Simulation summary

Q: What does HISS give for orthorhombic Cd5SeTe4(100) [Imm2, #44] (thickness t = 9.1 Å) (remark: doubtful: it includes the strain energy of another functional's geometry)?
A: The surface energy per unit area is 0.27 J/m2.

Task: estimate the r²SCAN result for monoclinic Y2Mo2Ge2C(100) [C2/m, #12] (thickness t = 4.6 Å).
Answer: surface energy per unit area 2.33 J/m2

Task: estimate the r²SCAN result for the (010) surface of LaVOSe2 [C2/m] (7.8 Å film).
Answer: surface energy per unit area 0.86 J/m2

Q: What does GGA-PBEsol give for cubic NaBaHgBi(110) [F-43m, #216] (thickness t = 5.7 Å)?
A: The surface energy per unit area is 0.39 J/m2.

Task: estimate the r²SCAN result for rhombohedral Pt2CuZn(11-20) [R-3m, #166] (thickness t = 4.1 Å).
Answer: surface energy per unit area 1.85 J/m2

Q: What does DFT-LDA give for orthorhombic CsVSe3(110) [C2221, #20] (thickness t = 6.5 Å) (remark: doubtful: it includes the strain energy of another functional's geometry)?
A: The surface energy per unit area is 0.21 J/m2.

Task: estimate the HSE result for tetragonal Mg3Ir2Ag(110) [P4/mmm, #123] (thickness t = 4.5 Å) (remark: doubtful: it includes the strain energy of another functional's geometry).
Answer: surface energy per unit area 1.46 J/m2

Task: estimate the PET-MAD-S 1.6 (machine-learned potential) result for the (111) surface of Te [Pm-3m] (9.1 Å film).
Answer: surface energy per unit area 0.42 J/m2

Q: What does PET-OMat-S (machine-learned potential) give for the (100) surface of CaIrNiP2 [I-4m2] (9.9 Å film)?
A: The surface energy per unit area is 0.87 J/m2.

Task: estimate the r²SCAN result for monoclinic Ba2CaMoO6(010) [C2/m, #12] (thickness t = 5.9 Å) (remark: doubtful).
Answer: surface energy per unit area 0.97 J/m2

Task: estimate the GGA-PBEsol result for tetragonal MgLaSn(100) [P4/nmm, #129] (thickness t = 13.8 Å).
Answer: surface energy per unit area 1.02 J/m2

Q: What does HISS give for tetragonal Mg5Pt3(101) [I4/mcm, #140] (thickness t = 4.7 Å) (remark: doubtful: it includes the strain energy of another functional's geometry)?
A: The surface energy per unit area is 1.11 J/m2.

Task: estimate the r²SCAN result for monoclinic ZrTiMo2C4(010) [C2/m, #12] (thickness t = 6.2 Å).
Answer: surface energy per unit area 2.97 J/m2

Q: What does r2SCAN+SOC give for the (100) surface of In5As4Sb [Imm2] (8.7 Å film) (remark: doubtful: it includes the strain energy of another functional's geometry)?
A: The surface energy per unit area is 0.52 J/m2.

Q: What does optPBE-vdW give for triclinic RbSb2Se4(110) [P-1, #2] (thickness t = 10.6 Å) (remark: doubtful: it includes the strain energy of another functional's geometry)?
A: The surface energy per unit area is 0.29 J/m2.

Task: estimate the HSE12s result for orthorhombic TiCoAl(001) [Cmcm, #63] (thickness t = 10.0 Å) (remark: doubtful: it includes the strain energy of another functional's geometry).
Answer: surface energy per unit area 2.41 J/m2

Q: What does GGA-PBEsol give for rhombohedral CaSb(11-20) [R3m, #160] (thickness t = 9.7 Å)?
A: The surface energy per unit area is 0.74 J/m2.

Task: estimate the HSE result for hexagonal IrCo(11-20) [P-6m2, #187] (thickness t = 7.9 Å) (remark: doubtful: it includes the strain energy of another functional's geometry).
Answer: surface energy per unit area 1.95 J/m2

Q: What does r2SCAN+D3(BJ) give for tetragonal Au2AgAl(110) [P4/mmm, #123] (thickness t = 8.7 Å)?
A: The surface energy per unit area is 1.32 J/m2.

Task: estimate the HSE result for orthorhombic Ag2GeTe3(100) [Imm2, #44] (thickness t = 8.9 Å) (remark: doubtful: it includes the strain energy of another functional's geometry).
Answer: surface energy per unit area 0.16 J/m2

Q: What does GGA-PBEsol give for a (010)-oriented surface of monoclinic Li2TiO3 (lithium metatitanate) [C2/c, #15] (thickness t = 12.8 Å)?
A: The surface energy per unit area is 2.11 J/m2.

Task: estimate the DFT-LDA result for monoclinic PtAuAg2(010) [C2/m, #12] (thickness t = 8.5 Å) (remark: doubtful: it includes the strain energy of another functional's geometry).
Answer: surface energy per unit area 1.83 J/m2

Q: What does r2SCAN+SOC give for monoclinic KGeF3(010) [P21/m, #11] (thickness t = 11.2 Å) (remark: doubtful: it includes the strain energy of another functional's geometry)?
A: The surface energy per unit area is 0.23 J/m2.

Q: What does PET-OMat-S (machine-learned potential) give for rhombohedral Ge4S2SeTe(11-20) [R3m, #160] (thickness t = 9.8 Å)?
A: The surface energy per unit area is 0.26 J/m2.